According to r²SCAN-D4//ωB97X-D3(BJ), the gas-phase abstraction SiH(CH3)3 + CH3 → SiH(CH2)(CH3)2 + CH4 has a ΔH$_{rxn}$ at 298 K of -14.9 kJ mol⁻¹.
According to RPBE, Mo diffusion along the Σ7 (21-30)[0001] symmetric tilt grain boundary in hcp Ru (remark: the same calculation in r2SCAN missed its lab check) has an E$_{a}$ along [4$\bar{5}$10], with any defect formation energy included of 3.51 eV.
At the ωB97X-D3(BJ) level, gaseous Mo(SiH3NC(CH3)3)((CH3)3CN)(SiH3)Cl2 shows a permanent dipole moment of 5.21 D.
According to rev-vdW-DF2, the reaction Ir(hfac)(CO)2* → Ir(CO)2* + hfac* on Ir(111) precovered with 11.2 Al per nm² (1.61 nm² cell, hfac: hexafluoroacetylacetonate) (remark: this method missed its lab check on clean surfaces' barriers; the surface itself rearranges; the search may have missed a lower arrangement of the layer; the saddle is mainly another motion than the bond's breaking; it binds differently on the clean surface; the clean surface's value is doubtful; further bonds break past the saddle) has a transition-state energy relative to that on the clean surface, both referenced to the gas phase of -3.54 eV.
At the PBEsol at r²SCAN's lattice level, a defect pair of a lithium interstitial and a substitutional silicon impurity at the arsenic site in zinc-blende gallium monoarsenide (charge 0, C3v symmetry, local vibrational mode: the 3rd highest of 4, shared by the defect's Si and Li, 2-fold degenerate) shows a vibrational wavenumber in the harmonic approximation using a cell with 64 sites and a single k point of 346 cm-1.
According to PBEsol on r²SCAN geometries, substitutional yttrium in gold (Fm$\bar{3}$m) (remark: not checked against measurements) has a heat of solution of Y from bulk yttrium of -2.65 eV.
At the rev-vdW-DF2 on r²SCAN+rVV10 geometries level, one Xe atom in SiO$_{2}$ glass of ordinary density modelled by the bond-switching method (at one cell's bottleneck, in a ring of 10 Si and 10 O atoms, centred 2.56 Å from the nearest atom of the undisturbed glass, closest contact Xe to O 2.92 Å) (remark: not checked against measurements; the glass is a bond-switching model) shows an E$_{TS}$ − E$_{gas}$ for permeation (TS: highest point of the easiest path through the glass, gas: free-gas reference state) of 1.35 eV and a diffusion barrier (highest point on the lowest-barrier path through the glass, relative to the lowest-energy site) of 1.56 eV.
At the r²SCAN level, a defect pair of a substitutional nitrogen impurity at the oxygen site and a substitutional magnesium impurity at the zirconium site in monoclinic zirconium oxide (P2$_{1}$/c) (charge +3, on the O site with 3 Zr at 2.05 to 2.16 Å) shows a Bader charge on a single O atom at 3.9 Å from the defect centre of -1.31 e, a Bader charge on a single O atom at 4.0 Å from the defect centre of -1.32 e, a Bader charge on a single O atom at 4.1 Å from the defect centre of -1.35 e, a Bader charge on a single O atom at 4.9 Å from the defect centre of -1.33 e and a Bader charge on a single O atom at 5.4 Å from the defect centre of -1.33 e.